DFT (PBEsol) run on cobalt (space group P63/mmc, hexagonal), C atoms dispersed at random in the lattice interstices, concentration of 6.2 per 100 lattice sites, magnetic moments initialized parallel finished: typical dNN(C–C) = 3.14 angstrom, typical nearest-neighbor distance from C to Co = 1.82 angstrom, typical dNN(Co–Co) = 2.40 angstrom
DFT (PBEsol) run on WSi2 (space group I4/mmm), randomly placed C atoms on Si sites, 12.2 per 100 lattice sites, or 18% of the Si sites (remark: the lattice partly rebuilt itself on relaxing; a cell changed shape, which a film might not allow; some light atoms bonded to each other) finished: typical dNN(C–C) = 3.05 angstrom, typical nearest-neighbor distance from C to W = 2.18 angstrom, typical nearest-neighbor distance from C to Si = 2.04 angstrom, typical dNN(W–W) = 3.04 angstrom, typical nearest-neighbor distance from W to Si = 2.55 angstrom, typical dNN(Si–Si) = 2.53 angstrom
DFT (PBEsol) run on iridium (space group Fm-3m, cubic), C atoms dispersed at random in the lattice interstices, c = 12.0/100 per lattice site finished: typical dNN(C–C) = 2.91 angstrom, typical nearest-neighbor distance from C to Ir = 2.00 angstrom, typical dNN(Ir–Ir) = 2.66 angstrom
DFT (PBEsol) run on tantalum mononitride (space group P-6m2, hexagonal), randomly distributed substitutional C on N sites, 2.9 defects per 100 lattice sites, i.e. 6% of the N sublattice finished: typical dNN(C–C) = 4.67 angstrom, typical nearest-neighbor distance from C to N = 2.87 angstrom, typical nearest-neighbor distance from C to Ta = 2.21 angstrom, typical dNN(N–N) = 2.87 angstrom, typical nearest-neighbor distance from N to Ta = 2.21 angstrom, typical dNN(Ta–Ta) = 2.87 angstrom